## C₁₃H₁₆N₂O₂S in P-1
r2SCAN+rVV10 results
E(VB) − E(VB−1): 0.01 eV

## CsBr₄Cl in I4₁/amd
r2SCAN+rVV10 results
E(VB) − E(VB−1): 0.00 eV

## Pb₄SeS₃ in Cmmm
r2SCAN+rVV10 results
E(VB) − E(VB−1): 0.03 eV

## Na₈As₂Po in Immm
r2SCAN+rVV10 results
E(VB) − E(VB−1): 0.13 eV

## SrCaMgSbAs in Cmc2₁
r2SCAN+rVV10 results
E(VB) − E(VB−1): 0.02 eV

## Ag₃NbO₄ in C2/c
r2SCAN results
E(VB) − E(VB−1): 0.13 eV

## β-osmium tetraphosphide
r2SCAN results
E(VB) − E(VB−1): 0.23 eV

## YInGeS₄ in P2₁
r2SCAN+rVV10 results
E(VB) − E(VB−1): 0.07 eV

## Y₂SnAt₂ in R-3m
r2SCAN+rVV10 results
E(VB) − E(VB−1): 0.00 eV

## Pb2(CO3)(S2O3) in Pnma
r2SCAN results
E(VB) − E(VB−1): 0.00 eV

## C₁₆H₁₃BrO₂S in P-1
r2SCAN+rVV10 results
E(VB) − E(VB−1): 0.04 eV

## C₁₄H₁₈F₂N₆O₆ in P-1
r2SCAN+rVV10 results
E(VB) − E(VB−1): 0.02 eV